Calculated properties

zinc blende aluminium antimonide, vacant Sb lattice site, charge +1 | r2SCAN (remark: a lower structure may have been missed; this charge state may not be the stable one) | d(vac–Al) for the 2 Al atoms closest to the vacancy 2.15 Å | vacancy–Al distance (3rd to 4th nearest Al atoms) 3.14 Å